DFT results

crystal, symmetry, case, functional, mean distance to the closest neighbouring atom [Å], z_max − z_min of the atomic positions [Å], mean interlayer spacing ⟨d⟩ [Å]
berndtite (tin disulfide), P-3m1, "two-dimensional crystal, 4-layer", PBE+D3(BJ), 2.583, 20.43, 5.823